Calculated properties

Crystal	Symmetry	measured	Functional	Result
double perovskite MnNiDy₂O₆	-	-	HSE	high-frequency dielectric constant 5.33; optical index n 2.31; refractive index anisotropy (Δn) 0.055; below-bandgap Fresnel reflectance 0.156; electronic polarisability 15.2 Å³ per formula unit
Ba2MgHfS5	Cmc21	-	HSE	high-frequency dielectric constant 5.18; optical index n 2.28; refractive index anisotropy (Δn) 0.179; below-bandgap Fresnel reflectance 0.152; electronic polarisability 31.5 Å³ per formula unit
rhombohedral LaOF	-	-	HSE	high-frequency dielectric constant 3.22; optical index n 1.80; refractive index anisotropy (Δn) 0.064; below-bandgap Fresnel reflectance 0.081; electronic polarisability 4.86 Å³ per formula unit
Sr2NdTaO6	P21/c	-	r²SCAN	high-frequency dielectric constant 4.11; phonon contribution to the static permittivity 26.0; optical index n 2.03; refractive index anisotropy (Δn) 0.016; below-bandgap Fresnel reflectance 0.115; electronic polarisability 18.0 Å³ per formula unit
Mo₂ZrO₈	C2/m	-	HSE	high-frequency dielectric constant 3.96; optical index n 1.99; refractive index anisotropy (Δn) 0.163; below-bandgap Fresnel reflectance 0.110; electronic polarisability 18.6 Å³ per formula unit
VMnCuO₄	Cmcm	-	HSE	high-frequency dielectric constant 5.20; optical index n 2.28; refractive index anisotropy (Δn) 0.287; below-bandgap Fresnel reflectance 0.152; electronic polarisability 11.3 Å³ per formula unit
CaSeO₄·2H₂O	C2/c	-	HSE	high-frequency dielectric constant 2.48; optical index n 1.57; refractive index anisotropy (Δn) 0.025; below-bandgap Fresnel reflectance 0.050; electronic polarisability 10.1 Å³ per formula unit
CoNa₂S₂	Ibam	-	HSE	high-frequency dielectric constant 4.29; optical index n 2.07; refractive index anisotropy (Δn) 0.303; below-bandgap Fresnel reflectance 0.122; electronic polarisability 12.6 Å³ per formula unit
Al₄CdAs₄Se	R3m	-	r²SCAN	high-frequency dielectric constant 7.94; phonon contribution to the static permittivity 2.38; optical index n 2.82; refractive index anisotropy (Δn) 0.049; below-bandgap Fresnel reflectance 0.227; electronic polarisability 39.7 Å³ per formula unit
LaSrAsTe	R3m	-	r²SCAN and r²SCAN+rVV10	high-frequency dielectric constant 8.15; phonon contribution to the static permittivity 8.71; optical index n 2.85; refractive index anisotropy (Δn) 0.156; below-bandgap Fresnel reflectance 0.231; electronic polarisability 22.2 Å³ per formula unit
ZnSb₂Te	R3m	-	HSE	high-frequency dielectric constant 13.9; optical index n 3.72; refractive index anisotropy (Δn) 0.028; below-bandgap Fresnel reflectance 0.333; electronic polarisability 24.1 Å³ per formula unit
GeSi₇	P4̄3m	-	HSE	high-frequency dielectric constant 11.5; optical index n 3.39; refractive index anisotropy (Δn) 0.000; below-bandgap Fresnel reflectance 0.296; electronic polarisability 30.4 Å³ per formula unit
RuSbAs	Pmn2₁	-	HSE	high-frequency dielectric constant 18.0; optical index n 4.25; refractive index anisotropy (Δn) 0.604; below-bandgap Fresnel reflectance 0.383; electronic polarisability 11.7 Å³ per formula unit
BiSrO₃	C2/c	-	HSE	high-frequency dielectric constant 5.85; optical index n 2.42; refractive index anisotropy (Δn) 0.090; below-bandgap Fresnel reflectance 0.172; electronic polarisability 11.5 Å³ per formula unit
Ni4Ta2O9	P-3c1	-	r²SCAN+U and HSE06	high-frequency dielectric constant 4.55; phonon contribution to the static permittivity 8.71; optical index n 2.13; refractive index anisotropy (Δn) 0.040; below-bandgap Fresnel reflectance 0.131; electronic polarisability 20.6 Å³ per formula unit
Cu2ZnSnS4	P-42c	Cu2ZnSnS4 (I-4): electronic permittivity 6.95 (Sellmeier extrapolation to infinite wavelength, spectroscopic ellipsometry), refractive index 1.912 (at 193.7 nm, 300 K, spectroscopic ellipsometry)	HSE	high-frequency dielectric constant 7.05; optical index n 2.65; refractive index anisotropy (Δn) 0.016; below-bandgap Fresnel reflectance 0.205; electronic polarisability 25.3 Å³ per formula unit
CuMgS₂O₈	P2₁/c	-	HSE	high-frequency dielectric constant 2.68; optical index n 1.64; refractive index anisotropy (Δn) 0.079; below-bandgap Fresnel reflectance 0.058; electronic polarisability 11.9 Å³ per formula unit
AlSnO₄B	Pnma	-	HSE	high-frequency dielectric constant 3.95; optical index n 1.99; refractive index anisotropy (Δn) 0.163; below-bandgap Fresnel reflectance 0.109; electronic polarisability 9.43 Å³ per formula unit
GeI2	P63mc	-	HSE	high-frequency dielectric constant 6.96; optical index n 2.64; refractive index anisotropy (Δn) 0.551; below-bandgap Fresnel reflectance 0.203; electronic polarisability 16.9 Å³ per formula unit
RbF·H₂O	Pnma	-	r²SCAN	high-frequency dielectric constant 2.01; phonon contribution to the static permittivity 3.62; optical index n 1.42; refractive index anisotropy (Δn) 0.028; below-bandgap Fresnel reflectance 0.030; electronic polarisability 4.16 Å³ per formula unit
Cu₂LiO₂	Pnma	-	r²SCAN and HSE06	high-frequency dielectric constant 5.32; phonon contribution to the static permittivity 4.96; optical index n 2.31; refractive index anisotropy (Δn) 0.410; below-bandgap Fresnel reflectance 0.156; electronic polarisability 7.05 Å³ per formula unit
La₂SiO₄Te	Pbcm	-	r²SCAN	high-frequency dielectric constant 5.53; phonon contribution to the static permittivity 15.9; optical index n 2.35; refractive index anisotropy (Δn) 0.029; below-bandgap Fresnel reflectance 0.163; electronic polarisability 19.4 Å³ per formula unit
ZnMoO4	C2/m	-	r²SCAN	high-frequency dielectric constant 3.76; phonon contribution to the static permittivity 5.90; optical index n 1.94; refractive index anisotropy (Δn) 0.078; below-bandgap Fresnel reflectance 0.102; electronic polarisability 9.19 Å³ per formula unit
olivine-type ZnNa₂Cl₄	-	-	HSE	high-frequency dielectric constant 2.43; optical index n 1.56; refractive index anisotropy (Δn) 0.031; below-bandgap Fresnel reflectance 0.048; electronic polarisability 13.5 Å³ per formula unit